Within r2SCAN+U, Fe13Ti7O30 (P1) is found to have a hole mass (at 4° from b) of 19 m_e.
Within r2SCAN, SrCuAu2 (R-3m) is found to have a computed band gap of 0.0 eV.
Within r2SCAN, Sr6Ag5 (Immm) is found to have an interband ε2 (3 eV) of 5.2 and an interband ε2 (5 eV) of 2.9.
Within r2SCAN+rVV10 shifted to the HSE06 gap, CsCdP (P4/nmm) is found to have a refractive index at 589 nm (across c) of 3.34 and a refractive index at 589 nm (along c) of 2.99.